Calculated properties

Task: estimate the DFT (PBEsol) result for trigonal barium zirconium sulfide [P3m1].
Answer: mean atomic volume 24.8 Å³ per atom

Task: estimate the DFT (PBEsol) result for monoclinic MgTi2P2O10 [P21/c] (+0.75% [010]/[100] shear strain).
Answer: harmonic average of the effective mass of holes over crystal directions 2.734 m_0, strain energy 0.147 meV atom⁻¹ and τ 0.546 GPa

Q: What does DFT-LDA give for trigonal MnPdTe2 [P-3m1] (uniaxial strain ∥ [0001]: -0.5%)?
A: The calculated E_gap is 0.00 eV.

Task: estimate the DFT (PBE) result for rhombohedral ordered GaP0.2As0.4Sb0.4 [R3m] (at 6 gigapascals).
Answer: calculated E_gap 0.00 eV

As measured, RbBr (Fm-3m) has a = 6.86 Å and a density of 3.35 g/cm³ (single crystal, 300 K).
Q: What does DFT (PBE) give for NaCl-type rubidium bromide?
A: The cell length a is 7.019 Å, the theoretical density is 3.177 g cm⁻³, the mean nearest-neighbor separation is 3.509 Å, the smallest first-neighbour distance of bromine is 3.509 Å and the distance from bromine to the furthest atom in its first coordination sphere is 3.509 Å.

Q: What does DFT (PBEsol) give for tetragonal KLaRuO4 [I4mm] (+1.5% (001) biaxial strain)?
A: The electronic DOS g(EF) is 0.627 states/eV per atom, the strain energy is 5.571 meV atom⁻¹ and the mean in-plane stress σ∥ (positive = tensile) is 4.614 GPa.

Q: What does DFT (PBE) give for rhombohedral ordered Cd0.25Zn0.75Se [R3m]?
A: The theoretical density is 5.159 g cm⁻³, the mean nearest-neighbor separation is 2.504 Å, the cell length a is 4.132 Å, the lattice parameter c is 40.78 Å and the mean bond length between the Se site and its 4 nearest neighbours is 2.539 Å.

Q: What does DFT (PBEsol) give for monoclinic Ga4Al2P5Sb [Cm]?
A: The smallest first-neighbour distance of phosphorus is 2.326 Å and the distance from phosphorus to the furthest atom in its first coordination sphere is 2.414 Å.